Simulation summary

r²SCAN+U run on Cs2Co2O5 [R-3m] finished: volume per atom = 19.0 Å³ per atom
DFT-HSE06 run on LiLaB2O5 [C2] finished: theoretical smallest direct band-gap energy Eg,dir = 7.12 eV